compound; space group; case; functional; remark; result
Mg3Y2LuN3O3; C2/m, monoclinic; same cell size and shape as Mg3LuSc2N3O3; HSE; -; electron effective mass 0.25 electron masses
Sr2RhZn; Amm2, orthorhombic; -; SevenNet-l3i5 (machine-learned potential); -; elastic Debye temperature 182.6 K
VAu; P4/mmm, tetragonal; -1.5% axial strain in the [001] direction; r²SCAN; doubtful; "lattice constant a 2.745 Å; lattice constant c 4.039 Å; mean distance to the nearest neighbour 2.745 Å; shortest distance from Au to its first shell of neighbours 2.745 Å"
Ti5Ta; P-62m; -; GGA-PBEsol; -; formation energy 0.06 eV per atom